Within r²SCAN ΔSCF, an O atom (of a hydroxyl; neighbours Ga at 1.96 Å (which has 4 O), Ga at 2.04 Å (5 O); H at 0.966 Å; 0.97 Å from the defect) at interstitial H (charge -1; as a hydroxyl; nearest metals Ga at 2.5 Å, Zn at 2.5 Å, Ga at 2.6 Å, Ga at 2.7 Å and Ga at 2.9 Å) in amorphous gallium zinc oxide with an atomic Ga:Zn ratio of 5:1 (remark: a learned potential made the glass; metals trap two of the electrons; without the cell's charged background, about 0.2 eV higher per unit of positive charge) is found to have a core-electron binding energy shift ΔCEBE of O 1s from the O mean in the defect-free film of 0.02 eV.